[GGA-PBEsol] KSmB12 [Fm-3m, cubic], wavelength: 633, thickness: 10: CIELAB a* = 0.00, CIELAB b* = 1, metric chroma (C*) = 1, solar absorptance of a flat surface = 70 %, light transmittance τv of a layer of thickness 10 nm under daylight illumination = 46 %, hyperbolic bandwidth = 0.00 eV
[GGA-PBEsol] SrHf3N4 [P6_3/mmc, hexagonal], wavelength: 633, thickness: 10: CIELAB a* = 36, CIELAB b* = 40, metric chroma (C*) = 54, solar absorptance of a flat surface = 40 %, light transmittance τv of a layer of thickness 10 nm under daylight illumination = 82 %, hyperbolic bandwidth = 0.08 eV
[GGA-PBEsol] CaTaN2 [R-3m, rhombohedral], wavelength: 633, thickness: 10: CIELAB a* = 0.00, CIELAB b* = -2, metric chroma (C*) = 2, solar absorptance of a flat surface = 50 %, light transmittance τv of a layer of thickness 10 nm under daylight illumination = 53 %, hyperbolic bandwidth = 0.41 eV
[GGA-PBEsol] Nd2BiO2 [I4/mmm, tetragonal], wavelength: 633, thickness: 10: CIELAB a* = 6, CIELAB b* = -14, metric chroma (C*) = 15, solar absorptance of a flat surface = 52 %, light transmittance τv of a layer of thickness 10 nm under daylight illumination = 84 %, hyperbolic bandwidth = 1.60 eV